DFT results

| Formula | Symmetry | Case | Method | Remark | Result |
|---|---|---|---|---|---|
| amorphous In-Ga-Zn oxide (In:Ga:Zn = 1:1:2) | - | In atom (bonded to 5 O and 1 H; to 6 O without the defect; 1.88 Å from the defect) at interstitial H (charge -1; as H on metal; nearest metals Ga at 1.7 Å, In at 1.9 Å, Zn at 2.7 Å, In at 3.1 Å and Zn at 3.2 Å) | r2SCAN | not checked against measurements; a learned potential made the glass; usually not the lowest form at this charge; without the cell's charged background, about 0.2 eV higher per unit of positive charge; with the core hole its sign may differ | initial-state In 1s binding-energy shift (relative to its element's mean in the defect-free film) 0.21 eV; initial-state In 1s binding-energy shift (relative to the same atom without the defect) 0.59 eV |
| lutetium monosilicide (LuSi) | Cmcm | (110) top surface, current along [001], single crystal with fully diffuse surfaces | r²SCAN + a Boltzmann size-effect model | not checked against measurements; its bulk resistivity comes from a calculation that missed its lab check | square-wire resistivity at 295 K (5 nm wide) 17.0 μΩ cm; square-wire resistivity at 295 K (10 nm wide) 13.2 μΩ cm; square-wire resistivity at 295 K (20 nm wide) 11.2 μΩ cm |
| low-density amorphous structure of InGaZnO4 at 5.53 grams per cubic centimetre | - | In atom (bonded to 5 O; to 6 O without the defect; 2.49 Å from the defect) at an O vacancy (charge +2; the missing O was bonded to 3 In and 1 Ga; nearest metals In at 1.7 Å, Ga at 2.5 Å, In at 2.5 Å, In at 2.6 Å and Zn at 3.0 Å) | HSE06 on r²SCAN geometries | such values missed their lab check, which had only other elements; a learned potential made the glass; includes a lasting rearrangement of the glass | quadrupole coupling C_Q of ¹¹⁵In -266 MHz |
| H⁻ + Ru(PF3)2⁺ ion-pair channel of gas-phase RuH(PF3)2 under electron impact | - | - | B2GP-PLYP-D3(BJ)//ωB97X-D3(BJ) | not checked against measurements | thermochemical threshold energy at 0 K 9.52 eV |